Calculated properties

Within binary-encounter-Bethe (BEB) theory on G0W0 levels//ωB97X-D3(BJ), gaseous α-terpinene (name: 1-isopropyl-4-methyl-1,3-cyclohexadiene) (remark: not checked against measurements) is found to have an electron energy at the peak of the ionisation cross section of 72 eV.
gaseous SiMe3Et (name: ethyltrimethylsilane) was studied in binary-encounter-Bethe (BEB) theory on G0W0 levels//ωB97X-D3(BJ) (remark: not checked against measurements), where its electron energy at the peak of the ionisation cross section equals 69 eV.
Within binary-encounter-Bethe (BEB) theory on G0W0 levels//ωB97X-D3(BJ), gaseous BeCl2 (name: beryllium dichloride) (remark: not checked against measurements) is found to have an electron energy at the peak of the ionisation cross section of 68 eV.
Within binary-encounter-Bethe (BEB) theory on G0W0 levels//ωB97X-D3(BJ), gaseous Al(SH)3 (name: tris(sulfanyl)aluminium) (remark: not checked against measurements) is found to have an electron energy at the peak of the ionisation cross section of 60 eV.
gaseous SiH2(PMe3) (name: dihydrido(trimethylphosphine)silicon) was studied in binary-encounter-Bethe (BEB) theory on G0W0 levels//ωB97X-D3(BJ) (remark: not checked against measurements), where its electron energy at the peak of the ionisation cross section equals 62 eV.
Within binary-encounter-Bethe (BEB) theory on G0W0 levels//ωB97X-D3(BJ), gaseous GaF3(py) (name: trifluoro(pyridine)gallium) (remark: not checked against measurements) is found to have an electron energy at the peak of the ionisation cross section of 94 eV.
gaseous SiH(NiPr2) (name: (diisopropylamido)hydridosilicon) was studied in binary-encounter-Bethe (BEB) theory on G0W0 levels//ωB97X-D3(BJ) (remark: not checked against measurements), where its electron energy at the peak of the ionisation cross section equals 69 eV.
gaseous ZnMe(OEt) (name: ethoxo(methyl)zinc) was studied in binary-encounter-Bethe (BEB) theory on G0W0 levels//ωB97X-D3(BJ) (remark: not checked against measurements), where its electron energy at the peak of the ionisation cross section equals 84 eV.
Within binary-encounter-Bethe (BEB) theory on G0W0 levels//ωB97X-D3(BJ), gaseous SnMe3(acac) (name: (acetylacetonato)trimethyltin) (remark: not checked against measurements) is found to have an electron energy at the peak of the ionisation cross section of 74 eV.
gaseous CF3C≡CH (name: 3,3,3-trifluoropropyne) was studied in binary-encounter-Bethe (BEB) theory on G0W0 levels//ωB97X-D3(BJ) (remark: not checked against measurements), where its electron energy at the peak of the ionisation cross section equals 100 eV.
Within binary-encounter-Bethe (BEB) theory on G0W0 levels//ωB97X-D3(BJ), gaseous GaMe(PH3) (name: methyl(phosphine)gallium) (remark: not checked against measurements) is found to have an electron energy at the peak of the ionisation cross section of 62 eV.
Within binary-encounter-Bethe (BEB) theory on G0W0 levels//ωB97X-D3(BJ), gaseous ZnEt(CF3) (name: ethyl(trifluoromethyl)zinc) (remark: not checked against measurements) is found to have an electron energy at the peak of the ionisation cross section of 97 eV.
Within binary-encounter-Bethe (BEB) theory on G0W0 levels//ωB97X-D3(BJ), gaseous SiF2(SMe) (name: difluoro(methanethiolato)silicon) (remark: not checked against measurements) is found to have an electron energy at the peak of the ionisation cross section of 80 eV.
Within binary-encounter-Bethe (BEB) theory on G0W0 levels//ωB97X-D3(BJ), gaseous AlMe2(dmp) (name: (3-dimethylaminopropyl)dimethylaluminium) (remark: not checked against measurements) is found to have an electron energy at the peak of the ionisation cross section of 70 eV.
gaseous c-C3H6 (name: cyclopropane) was studied in binary-encounter-Bethe (BEB) theory on G0W0 levels//ωB97X-D3(BJ) (remark: not checked against measurements), where its electron energy at the peak of the ionisation cross section equals 73 eV.
Within binary-encounter-Bethe (BEB) theory on G0W0 levels//ωB97X-D3(BJ), gaseous SnH3(SH) (name: trihydrido(sulfanyl)tin) (remark: not checked against measurements) is found to have an electron energy at the peak of the ionisation cross section of 57 eV.
gaseous Se(NEtMe)(OH) (name: (ethylmethylamido)(hydroxo)selenium) was studied in binary-encounter-Bethe (BEB) theory on G0W0 levels//ωB97X-D3(BJ) (remark: not checked against measurements), where its electron energy at the peak of the ionisation cross section equals 73 eV.
Within binary-encounter-Bethe (BEB) theory on G0W0 levels//ωB97X-D3(BJ), gaseous GeCl2(CO) (name: carbonyldichlorogermanium) (remark: not checked against measurements) is found to have an electron energy at the peak of the ionisation cross section of 68 eV.
Within binary-encounter-Bethe (BEB) theory on G0W0 levels//ωB97X-D3(BJ), gaseous Zn(OEt) (name: ethoxozinc) (remark: not checked against measurements) is found to have an electron energy at the peak of the ionisation cross section of 83 eV.
gaseous Se(NH2) (name: amidoselenium) was studied in binary-encounter-Bethe (BEB) theory on G0W0 levels//ωB97X-D3(BJ) (remark: not checked against measurements), where its electron energy at the peak of the ionisation cross section equals 62 eV.
gaseous AlMe2(SiCl3) (name: dimethyl(trichlorosilyl)aluminium) was studied in binary-encounter-Bethe (BEB) theory on G0W0 levels//ωB97X-D3(BJ) (remark: not checked against measurements), where its electron energy at the peak of the ionisation cross section equals 66 eV.
gaseous GeMe2F2 (name: difluorodimethylgermane) was studied in binary-encounter-Bethe (BEB) theory on G0W0 levels//ωB97X-D3(BJ) (remark: not checked against measurements), where its electron energy at the peak of the ionisation cross section equals 88 eV.
Within binary-encounter-Bethe (BEB) theory on G0W0 levels//ωB97X-D3(BJ), gaseous ZnMe(StBu) (name: (tert-butanethiolato)(methyl)zinc) (remark: not checked against measurements) is found to have an electron energy at the peak of the ionisation cross section of 72 eV.
gaseous Se(NH2)(NEt2) (name: amido(diethylamido)selenium) was studied in binary-encounter-Bethe (BEB) theory on G0W0 levels//ωB97X-D3(BJ) (remark: not checked against measurements), where its electron energy at the peak of the ionisation cross section equals 70 eV.